First-principles data

DD-PBE0 on HSE06 geometries run on AlN, O–O defect pair (O_N–O_N), charge -1, spin 1/2, about C1 symmetry (remark: this charge is never the stable one) finished: net spin on all the Al atoms = 0.68 electrons, net spin on all the N atoms = 0.29 electrons, net spin on all the O atoms = 0.03 electrons
HISS run on V_O near the interface of orthorhombic HfO2 with its (100) face on amorphous SiO2, 0.6 Å into the amorphous SiO2 from interface 1, at a site bonded to 1 Hf + 1 Si, Fermi level at the VBM of orthorhombic HfO2, against O2 molecules (remark: one site in one model; the carrier is trapped on other atoms nearby; not converged with the cell's size; not checked against measurements) finished: formation energy (charge -2) = 17.87 eV
PBEsol ΔSCF on r2SCAN+rVV10 geometries run on α-cristobalite SiO2(101) with 4.9 single silanols per nm², Hf atom (in C2H3Cl2HfO2; bonded to 2 O and 2 Cl, and to 2 O of the surface) of the adsorbed product of the step O-HfCl3* + AcOH → O-HfCl2(OAc)* + HCl (earlier: HfCl4 binds at O-H and loses Cl as HCl), coverage 0.61 per nm² (remark: not checked against measurements; the product may have lower forms; less sure for a transition metal in a compound) finished: core-level Hf 4f7/2 binding-energy shift (relative to Hf bonded to 4 Cl in gaseous HfCl4) = -1.07 eV
binary-encounter-Bethe (BEB) theory on G0W0 levels//ωB97X-D3(BJ) run on gaseous Pt(acac), name: (acetylacetonato)platinum (remark: not checked against measurements) finished: total electron-impact ionization cross section at 8 eV = 0.0332 Å², total electron-impact ionization cross section at 10 eV = 1.04 Å², total electron-impact ionization cross section at 12 eV = 2.54 Å², total electron-impact ionization cross section at 15 eV = 5.15 Å², total electron-impact ionization cross section at 20 eV = 10.2 Å², total electron-impact ionization cross section at 30 eV = 17.3 Å²